DFT results

formula; case; method; remark; IR intensity per cell summed over both in-plane directions [km/mol]
hydroxylated (101) face of α-cristobalite SiO2 with 4.9 OH nm⁻² present as single silanols; "band of the bend of OH bonded to Si (mixed with the Si-O stretch of OH bonded to Si; motion of the slab's own bonds; 2 modes per cell) at the reacting site before the step O-H* + SiMe2(NMe2)2 → O-SiMe(NMe2)2* + CH4, 1.6 nm² surface cell"; DFT-PBEsol; "not checked against measurements; rough, from few k-points"; 230